First-principles data

Co2La9Sn3 (space group P-3m1); DFT (r2SCAN); shear modulus G 23 GPa; tensile modulus 59 GPa
Zr2RhCu (space group Fm-3m); DFT (r2SCAN); shear modulus G 30 GPa; tensile modulus 84 GPa
Ba2O3Zn (space group C2/c); DFT (r2SCAN); shear modulus G 37 GPa; tensile modulus 96 GPa
VWZr (space group Imma); DFT (r2SCAN); shear modulus G 49 GPa; tensile modulus 136 GPa
barium samarium niobate (Ba2SmNbO6) (space group Fm-3m); DFT (r2SCAN); shear modulus G 74 GPa; tensile modulus 190 GPa
Hf5Ge3 (space group P63/mcm); DFT (PBEsol); shear modulus G 81 GPa; tensile modulus 204 GPa
sodium metagallate (NaGaO2) (space group Pna2_1); r2SCAN+rVV10; shear modulus G 33 GPa; tensile modulus 88 GPa
B2Ir3Nd (space group P6/mmm); DFT (r2SCAN); shear modulus G 104 GPa; tensile modulus 273 GPa
Fe2SiV (space group Fm-3m); DFT (r2SCAN); shear modulus G 131 GPa; tensile modulus 325 GPa
Ba3Ta4O12 (space group Im-3m); DFT (r2SCAN); shear modulus G 121 GPa; tensile modulus 302 GPa
MnSn2O6 (space group P42/mnm); DFT (r2SCAN); shear modulus G 107 GPa; tensile modulus 276 GPa
Ga4GeSb2Te (space group I-4); r2SCAN+rVV10; shear modulus G 34 GPa; tensile modulus 85 GPa
ErIrP (space group Pnma); DFT (r2SCAN); shear modulus G 97 GPa; tensile modulus 245 GPa
PbSc3 (space group I4/mmm); DFT (r2SCAN); shear modulus G 41 GPa; tensile modulus 102 GPa
Dy3Se2 (space group R-3m); r2SCAN+rVV10; shear modulus G 40 GPa; tensile modulus 100 GPa
Ca2Ni3O8 (space group C2/m); DFT (r2SCAN); shear modulus G 61 GPa; tensile modulus 160 GPa